Simulation summary

When orthorhombic Sc<sub>2</sub>InGaN<sub>4</sub> (No. 65) ((100)-plane biaxial strain: +1.2%) is calculated with r2SCAN, the maximum first-shell Sc–neighbour separation r<sub>max</sub> is 2.303 Å and the strain perpendicular to the (100) plane is -0.525 %.
We ran r2SCAN on monoclinic ScAlN<sub>2</sub> (No. 12) (ε_[100] = +1%, uniaxial) and found that its maximum first-shell Sc–neighbour separation r<sub>max</sub> is 2.263 Å and its average transverse strain is -0.156 %.
When triclinic Sc<sub>3</sub>CuO<sub>6</sub> (No. 2) ((010)-plane biaxial strain: +3%) is calculated with r2SCAN, the maximum first-shell Sc–neighbour separation r<sub>max</sub> is 2.341 Å and the strain perpendicular to the (010) plane is -1.547 %.
When monoclinic MgSc<sub>2</sub>HfN<sub>4</sub> (No. 10) (ε_[100] = +1%, uniaxial) is calculated with r2SCAN, the maximum first-shell Sc–neighbour separation r<sub>max</sub> is 2.275 Å and the average transverse strain is -0.178 %.
We ran r2SCAN on orthorhombic ScCoIr<sub>2</sub>B<sub>2</sub> (No. 66) ((010)-plane biaxial strain: +2%) and found that its maximum first-shell Sc–neighbour separation r<sub>max</sub> is 3.081 Å and its strain perpendicular to the (010) plane is -1.513 %.